Calculated properties

Q: What does DFT (LDA) give for Ge substituting for S (site 1 of 2) in TaS2 (space group R-3m) (25% Ge)?
A: The density of states within about 0.4 eV of the Fermi level is 0.522 states/eV per atom.